Simulation summary

* Si(100)-(2×1), with one H on each dimer atom, C atom (in C4H10AlO; bonded to 3 H and Al) of the adsorbed product of the step Si-H* + AlMe2(OiPr) → Si-AlMe(OiPr)* + CH4, coverage 0.85 per nm²: r2SCAN ΔSCF on r2SCAN+rVV10 geometries (remark: its lab check passed, but had no case like this; the product may have lower forms) C 1s binding energy (referenced to the vacuum level of the adsorbate-free surface, calibrated to one measured line) 288.37 eV
* anatase-phase TiO2 with 1 Ti replaced by P and 1 O replaced by N in a cell of 8 formula units, lowest arrangement found, stress-free, space group P1, the ideal anatase cell's axes a ≤ b: PBEsol on r2SCAN+rVV10 geometries (remark: this method missed its lab check) high-frequency dielectric constant along a 6.60, high-frequency dielectric constant along b 5.86, c-axis electronic dielectric constant 5.83
* Si2N2O glass, reaction Si-O + HF → Si-F + H-O of one molecule with one Si-O bond, at one 1.64 Å bond picked as typical, with the attacked Si bonded to 1 O and 3 N, and the leaving O to 2 Si at an angle of 114° to the bond: r2SCAN+rVV10 (remark: this method missed its lab check on reaction energies; a learned potential made the glass; the attacked bond doesn't fully break) Gibbs free energy of reaction at 25 °C with each gas at 1 bar 1.69 eV, Gibbs free energy of reaction at 400 °C with each gas at 1 bar 2.29 eV, Gibbs free energy of reaction at 900 °C with each gas at 1 bar 3.06 eV
* 7 at.% F-doped silica glass (SiOF) modeled as Si36F8O68, one He atom, at one cell's bottleneck, in a ring of 8 Si and 8 O atoms, centred 2.41 Å from the nearest atom of the undisturbed glass, closest contact He to O 2.52 Å: r2SCAN+rVV10 (remark: not checked against measurements; the glass is a bond-switching model) percolation barrier for permeation through the glass, measured from the free gas 0.07 eV, diffusion barrier (highest point on the lowest-barrier path through the glass, relative to the lowest-energy site) 0.11 eV, ZPE-corrected minus uncorrected permeation barrier 0.03 eV
* clean W(110), reaction MoO2Cl2 → MoO2Cl* + Cl* at a full inhibitor layer of (dimethylamino)trimethylsilane (bound by SiMe3(NMe2) → SiC5H14N* + ½ H2; 2.0 per nm²), 1.48 nm² cell, gas at 10 Pa: transition-state theory on optB88-vdW//r2SCAN+rVV10 (remark: not checked against measurements; with estimated vibrations) log10 of the site-normalized net reaction rate in s⁻¹ at 250 °C, with competing channels neglected 4.2, log10 of the site-normalized net reaction rate in s⁻¹ at 400 °C, with competing channels neglected 4.2, log10 of the site-normalized net reaction rate in s⁻¹ at 550 °C, with competing channels neglected 4.1
* the gas-phase dissociative ionization e⁻ + InH2(OSiMe3) → InH(OSiMe3) + H⁺ + 2 e⁻: B2GP-PLYP-D3(BJ)//ωB97X-D3(BJ) (remark: not checked against measurements) thermochemical reaction threshold ΔE(0 K) 16.40 eV
* cubic GaP [No. 216], γ-line for a rigid shift of 1/2[1-10] on the (111) plane, in the shuffle set, with 10×10²⁰ free electrons per cm³: PBEsol on r2SCAN geometries (remark: not checked against measurements) unstable stacking energy, atoms relaxed only perpendicular to the fault plane 1061 mJ/m²
* wurtzite ZnO with 50% Mg on the cation sublattice, (0001) film at -3% biaxial strain, one quasi-random Zn24Mg24O48 cell: DFT-LDA (remark: not checked against measurements) piezoelectrically stiffened longitudinal sound velocity along the c axis 7.84 km s⁻¹